{"formula": "Cu3Pt4", "sg": "R3", "case": "-1.5% uniaxial strain along [1-100]", "xc": "DFT-PBEsol", "volume [Å³ per atom]": 13.5}
{"formula": "SrZrF6", "sg": "Fm-3m", "case": "on the lattice of SrTiF6", "xc": "DFT-PBEsol", "remark": "doubtful", "mean electron effective mass [electron masses]": 2.59}
{"formula": "beta1-Ni3Si", "case": "+2% biaxial strain in the (110) plane, other dimensions held", "xc": "GFN1-xTB (tight binding)", "energy relative to the unstrained cell [meV/atom]": 5.737, "mean in-plane stress, positive in tension [GPa]": 2.457}
{"formula": "Ag3GeS4", "sg": "Pmn21", "xc": "MACE-MPA-0 (machine-learned potential)", "formation energy [eV per atom]": -0.17}
{"formula": "Hf2NbVO8F2", "sg": "Cm", "case": "at 4 GPa", "xc": "DFT-r2SCAN", "remark": "doubtful: a label or description may not fit the structure that was computed", "longest distance from Hf to its first shell of neighbours [Å]": 2.281}
{"formula": "FeGeRh2", "sg": "I4/mmm", "case": "spins up-up-down", "experiment": "FeGeRh2 (L21 type, tetragonally distorted, I4/mmm): saturation moment per atom = 0.547 μB (77 K, in 3 kOe field, may be unsaturated)", "xc": "PBEsol+SOC", "net magnetic moment [μB per atom]": 0.31}
{"formula": "Co6NiTi5", "sg": "Immm", "xc": "SCAN", "remark": "doubtful: it includes the strain energy of another functional's geometry", "formation energy [eV per atom]": -0.34}
{"formula": "Ga6InP7", "sg": "R3", "xc": "DFT-HSE06", "calculated band gap [eV]": 2.32}